Calculated properties

Calculations on Sc4Nb2Ga3N3 (space group No. 15) with r²SCAN yield a Sc 3d partial density of states at the Fermi level per eV per Sc atom of 0.26, a Nb 4d partial density of states at the Fermi level per eV per Nb atom of 0.43, a Ga 4s partial density of states at the Fermi level per eV per Ga atom of 0.022, a Ga 4p partial density of states at the Fermi level per eV per Ga atom of 0.18 and a N 2p partial density of states at the Fermi level per eV per N atom of 0.040.
With r²SCAN, we obtain for Sr2Ni3PtSn4 (space group P-4m2) a Sr 4d partial density of states at the Fermi level per eV per Sr atom of 0.42, a Ni 3d partial density of states at the Fermi level per eV per Ni atom of 0.56, a Pt 5d partial density of states at the Fermi level per eV per Pt atom of 0.35, a Sn 5s partial density of states at the Fermi level per eV per Sn atom of 0.037 and a Sn 5p partial density of states at the Fermi level per eV per Sn atom of 0.44.
With r²SCAN, we obtain for Ca3Cu2Ge4 (space group No. 12) a Ca 3d partial density of states at the Fermi level per eV per Ca atom of 0.29, a Cu 3d partial density of states at the Fermi level per eV per Cu atom of 0.15, a Ge 4s partial density of states at the Fermi level per eV per Ge atom of 0.028 and a Ge 4p partial density of states at the Fermi level per eV per Ge atom of 0.44.
With r²SCAN+rVV10, we obtain for BaSn2Sb2 (space group No. 139) a Ba 5d partial density of states at the Fermi level per eV per Ba atom of 0.35, a Sn 5s partial density of states at the Fermi level per eV per Sn atom of 0.22, a Sn 5p partial density of states at the Fermi level per eV per Sn atom of 0.21, a Sb 5s partial density of states at the Fermi level per eV per Sb atom of 0.045 and a Sb 5p partial density of states at the Fermi level per eV per Sb atom of 0.54.